Simulation summary

Calculations on the (100) face of cesium uranate (I4/mmm, #139) (slab thickness = 10.9 Å) with r²SCAN+D3(BJ)-ATM yield an electron affinity χ of 2.2 eV.